With r²SCAN+rVV10, we obtain for CrVSe$_{3}$ (chromium vanadium selenide) (space group P2$_{1}$/m, No. 11) a mean atomic volume of 19.9 Å^3/atom. Calculations on He$_{\mathrm{i}}$ in Al$_{5}$Ge (aluminum germanide) (space group Cmmm, No. 65) with r2SCAN (remark: with the framework broken) yield a He–host binding energy for a single guest atom of -2.89 eV. Calculations on S$_{4}$SiZn$_{2}$ (space group I-4, No. 82) with r2SCAN yield a formation energy from the elements of -0.86 eV per atom. Calculations on BiZn$_{8}$Sc$_{15}$O$_{32}$ (bismuth zinc scandium oxide) (space group R-3m, No. 166) with HSE06 yield a calculated band gap of 3.43 eV.